* Ru (P6_3/mmc), substitutional Al-P pair (both on Ru sites), separated by 5.00 Å in a supercell with 96 lattice sites, nominal site-to-site distance 5.06 Å, 1 host atom adjacent to both: RPBE on rescaled r2SCAN geometries (remark: the same calculation in r2SCAN missed its lab check on indium's pairs in Cu and Ag; the interaction reaches far, so further shells and periodic images may matter) binding energy (positive for attraction) 0.088 eV
* one Sc atom on free-standing monolayer 1H-MoTe2 with two Te vacancies, one in each face and as close as they can be: RPBE on r2SCAN+rVV10 geometries (remark: the same calculation in r2SCAN+rVV10 missed its lab check; at its deepest site the atom has taken the place of one Mo, which it pushed off) depth of the deepest binding site below the free-atom energy (positive if bound) 3.81 eV, most favourable site energy, adatom on the perfect sheet taken as zero -2.62 eV
* Nb (Im-3m), interstitial O paired with Ta substituting for Nb, supercell of 108 sites, pair distance 5.07 Å, 1 shared host neighbour, O with 6 neighbouring Nb: PBEsol on rescaled r2SCAN geometries (remark: not checked against measurements) binding energy (positive for attraction) 0.051 eV
* one Se atom on free-standing monolayer H-phase MoS2 with a single S → O substitution in the upper S layer: r2SCAN+rVV10 (remark: barely checked against measurements) energy released on binding the free atom at its most stable site 1.49 eV, energy of the most stable site referenced to the pristine-sheet adatom 0.01 eV